Computed values

1. HfO2 (Pca2_1, no. 29), complex of substitutional silicon on the hafnium site and a native oxygen interstitial (Si_Hf–O_i), charge -1, spin 1/2, about C1 symmetry, nucleus: Hf with 8 O at 2.12 to 2.44 Å, 2.26 Å from the atom with the most spin: PBEsol on HSE06 geometries (remark: this charge is never the stable one; the electron may be partly the host's own; the isotropic part lacks core polarization) isotropic ¹⁷⁷Hf hyperfine coupling a -13.4 MHz, axial ¹⁷⁷Hf hyperfine coupling b (A∥ = a + 2b) -0.64 MHz